First-principles data

With PBEsol, we obtain for the (010) surface plane of Fe2Co2PtNi (space group Amm2, #38) (7.3 Å slab) an average nearest-neighbour interatomic distance of 2.454 angstrom, a vertical distance between the film's topmost and bottommost nuclei of 5.576 angstrom and a shortest interatomic distance of 2.404 angstrom.
Calculations on the (110) surface plane of VNbO4 (space group I41md, #109) (4.7 Å slab) with r2SCAN yield a highest spin moment of any atom of 1.454 μB.
Calculations on V_Fe^× in Co3Fe (space group Pm-3m, #221) (simulation box of 32 atoms) with PBEsol yield a N(E) within ~0.4 eV of EF of 1.214 states/eV per atom, a spin polarization P close to the Fermi level of -46.55 %, a total spin moment per cell of 56.15 μB and a highest spin moment of any atom of 2.551 μB.
With PBEsol, we obtain for the (100) surface plane of ordered FeSe0.5Te0.5 (space group Pmmn, #59) (7.8 Å slab) a computed bandgap of 0.00 eV.
Calculations on the (11-20) surface plane of Cr2CO (space group P-6m2, #187) (5.4 Å slab) with PBE (remark: doubtful) yield a vacuum work function of 4.49 eV.
With PBEsol, we obtain for Cl_S (next to 2 Hf and 1 Sn) in a sheet of HfSnS4 (Cl doping level: 4.17%) a thickness excluding van der Waals radii of 3.050 angstrom, an avg. dopant–NN distance (3 neighbors) of 2.754 angstrom and a relative change in area per atom of 0.782 %.
Calculations on a neutral H interstitial in Au3Ag (space group C2/m) (36-atom cell, Au-rich) with SevenNet-0 (machine-learned potential) yield a defect formation energy of 0.68 eV.
Calculations on the (110) surface plane of CoNiB (space group Fmmm, #69) (7.1 Å slab) with PBEsol yield a N(E) within ~0.2 eV of EF of 0.992 states/eV per atom, a spin polarization P close to the Fermi level of -42.22 % and a highest spin moment of any atom of 1.185 μB.
With PBEsol, we obtain for Ta2V3Si (space group P63/mmc, #194) a V/N of 14.3 A^3/atom.
Calculations on Tl_Hg in Cd2HgTe3 (space group P3m1, #156) (site fraction 1/4) with PBEsol yield a cell length a of 4.630 angstrom, a cell length c of 11.32 angstrom, an avg. dopant–NN distance (4 neighbors) of 2.983 angstrom and a relative variation of the volume per atom of 1.950 %.
Calculations on K2Cd2O3 (space group P21/c, #14) with PBEsol yield a ΔEf of -1.16 eV per atom.
With AM05, we obtain for Ge2BiSbSe5 (space group Cm, #8) (remark: doubtful: it includes the strain energy of another functional's geometry) a ΔEf of -0.26 eV per atom.
With PBE+rVV10L, we obtain for a neutral Ca vacancy in CaF2 (space group Fm-3m) (24-atom cell) a total spin moment per cell of 2 μB and a highest spin moment of any atom of 0.164 μB.
With MACE-MPA-0 (machine-learned potential), we obtain for the (100) surface plane of ThFe2CSi (space group Cmcm, #63) (3.9 Å slab) a γ_surf of 1.78 J/m^2.
With SevenNet-0 (machine-learned potential), we obtain for the (100) surface of Ni2GeSi (space group Pmn21) (6.7 Å film) a γ_surf of 1.27 J/m^2.
With PET-OMat-S+D3(BJ) (machine-learned potential), we obtain for PbMg5Te2Se4 (space group Cm) a ΘD (elastic) of 167.5 K.
Calculations on the (010) surface plane of Ga3PAs2 (space group Imm2, #44) (6.0 Å slab) with LDA yield a computed minimum direct band gap of 0.852 eV.
Calculations on PdNiSi2 (space group Pmn21, #31) with SevenNet-0 (machine-learned potential) (remark: doubtful: it relaxed to a cell whose proportions differ from the given one's by over 8%) yield a polycrystalline shear modulus in the Voigt-Reuss-Hill approximation of 39.44 GPa and an E_Hill of 108.8 GPa.
Calculations on Hf2Ni3Si4 (space group Cmce, #64) with r2SCAN yield a ΔEf of -0.76 eV per atom.
Calculations on Pb_Sn (12-fold site) in Remeika phase Ca3Rh4Sn13 (site fraction 1/26) with PBE (remark: doubtful: it includes the strain energy of another functional's geometry) yield a substitution energy of 0.05 eV.
Calculations on the (10-10) surface plane of hcp palladium (space group P63/mmc, #194) (11.8 Å slab) with MEAM (force field) yield a γ_surf of 1.44 J/m^2. As measured, Pd (fcc, Fm-3m) has a mean surface energy of 2.1 J/m².
Calculations on the (110) surface of CoNiSi4 (space group I41/amd) (7.6 Å film) with SevenNet-l3i5 (machine-learned potential) yield a γ_surf of 1.36 J/m^2.
With HSE06, we obtain for a 2D sheet of BiNbSe4 a vacuum work function of 5.68 eV.
With SevenNet-l3i5+D3(BJ) (machine-learned potential), we obtain for a sheet of MnBi2Se2Te2 (space group R-3m) (2 layers) a cleavage energy of 0.42 J/m^2.
Calculations on MgHf2N3I (space group P4/mmm, #123) with rev-vdW-DF2 yield a N(E) within ~0.4 eV of EF of 0.205 states/eV per atom.
Calculations on aluminium nitride (space group P-6m2, #187) with SCAN (remark: doubtful: it includes the strain energy of another functional's geometry) yield a ΔEf of -1.14 eV per atom. Experiment gives AlN (hexagonal, P63mc) a formation enthalpy of -318 kJ/mol (298 K).
With PBE, we obtain for the (100) surface plane of InAl2P3 (space group Cmc21, #36) (6.0 Å slab) an E_vac − E_CBM of 4.48 eV.
With optB88-vdW, we obtain for a neutral Na vacancy in NaCdSb (space group Pnma) (24-atom cell, from the pure elements) (remark: doubtful: it includes the strain energy of another functional's geometry) a defect formation energy of 1.38 eV.
With HSE06@PBE, we obtain for a 2D sheet of WSSe (space group P-3m1, #164) (4L) an E_vac − E_CBM of 3.24 eV.
Calculations on B_i^× in ordered Hf0.5Ti0.5MoSi2 (space group C2/m, #12) (simulation box of 32 atoms) with PBEsol yield a N(E) within ~0.4 eV of EF of 0.422 states/eV per atom.
With LDA, we obtain for a 2D sheet of diarsenic triselenide (space group R-3m, #166) (1L) a computed minimum direct band gap of 1.078 eV. In the lab, bulk As2Se3 (phase not stated) shows a smallest direct gap of 2.0 eV (single crystal, 300 K, optical absorption).
Calculations on Li2ScTa (space group Pmm2, #25) with PBE yield a bulk modulus K of 52 GPa.